- gas-phase dissociative electron attachment e⁻ + Fe(CO)4(PMe3) → Fe(CO)4⁻ + PMe3: PBE0-D3(BJ)//ωB97X-D3(BJ) (remark: not checked against measurements; the double hybrid and the other functionals disagree) thermodynamic energy threshold E$_{thr}$ at 0 K -0.10 eV
- zinc-blende GaAs (F-43m), Fe migration by the vacancy mechanism, path: the lowest for long-range travel, on Ga's site, paired with a vacancy of Ga, charge -3: DD-r2SCAN (remark: the same calculation in r2SCAN missed its lab check) migration volume (positive if pressure raises the barrier) -0.7 Å^3, strain derivative of the migration barrier for biaxial strain in the (001) plane (tensile positive), minimum over orientations -30 meV/%, biaxial strain sensitivity of the activation energy for migration, (001) plane, tension positive, signed maximum over orientations 68 meV/%, smallest signed change in migration barrier per unit tensile strain over all orientations, uniaxial stress along [110] -37 meV/%, maximum strain derivative of the migration barrier over orientations, uniaxial stress along [110] (tensile strain positive) 47 meV/%
- Si2N2O (Cmc21), Ni on Si's site, charge -2, spin 1, about C1 symmetry, nucleus: Si with 1 O at 1.65 Å and 3 N at 1.65 to 1.75 Å, 3.04 Å from the atom with the most spin: r2SCAN on HSE06 geometries Voronoi atomic spin population ρ 0.006 electrons
- a-Ga-Zn-O (cation ratio Ga:Zn = 1:1), Zn atom (bonded to 4 O at 1.88 to 2.07 Å), no defects, quench #8: HSE06 on r2SCAN geometries (remark: such values missed their lab check; a learned potential made the glass) ⁶⁷Zn quadrupole coupling C_Q (eQV_zz/h) 25.7 MHz
- antiparallel bilayer of MgCl2 on ZrS2 with its upper layer shifted 1/6 of the cell's long diagonal from AbC CbA stacking, heterostructure strained to a common lattice, labels start at the bottom plane, capital letters mark anions, AbC AcB stacking sits at 1/3: r2SCAN+rVV10 (remark: not checked against measurements) total energy relative to the AbC AcB stacking 36.03 meV per unit cell, vertical distance between the nearest atomic planes of adjacent layers 3.423 angstrom, ΔV (top vacuum − bottom vacuum) 90.5 mV
- bare Ru(0001), band of the symmetric Ru-O stretch of OH bonded to three Ru (one mode per cell) at the reacting site after the step H2O → OH* + H* (H2O dissociates at a bond to H), 1.0 nm² cell: rev-vdW-DF2 (remark: such values missed their lab check in r2SCAN+rVV10; the product may have lower forms) wave number (harmonic) 437 cm-1
- sapphire (aluminium oxide), defect pair of Mg at the Al position and Mg at the Al position, charge 0, spin 1, about Ci symmetry, nucleus: Mg with 6 O at 1.90 to 2.25 Å, part of the defect, 2.01 Å from the atom with the most spin, mean of 2 alike: DD-PBE0 on HSE06 geometries e²qQ/h for ²⁵Mg -8.32 MHz, Voronoi atomic spin population ρ 0.003 electrons
- amorphous La2Si2O7, one N2 molecule, at one cell's lowest site, centred 2.59 Å from the nearest atom of the undisturbed glass, closest contact N to O 2.62 Å, at rest: r2SCAN+rVV10 (remark: a learned potential made the glass; a lower site may be missing) QTAIM charge of the molecule -0.06 e, intramolecular bond length 1.113 angstrom, largest shift in position of a host atom 0.18 angstrom, glass strain energy 0.11 eV